First-principles data

[r2SCAN+rVV10] a-SiO2 slab with 4.1 surface OH per nm², reaction O-H* + Hf(OtBu)4 → O-Hf(OtBu)3* + tBuOH (Hf(OtBu)4 = tetrakis(tert-butoxo)hafnium) at a full inhibitor layer of bis(dimethylamino)dimethylsilane (bound by SiMe2(NMe2)2 + H* → SiC4H12N* + C2H7N; 2.1 per nm²), in-plane cell area 1.45 nm² (remark: not checked against measurements; one patch of a glass that a learned potential made; the slab has a lower form): transition-state level, with the zero of energy at the separated reactants = 0.63 eV, reaction energy from the separated reactants to the adsorbed products = -0.11 eV, ΔE_rxn (separated reactants → separated products) = 0.12 eV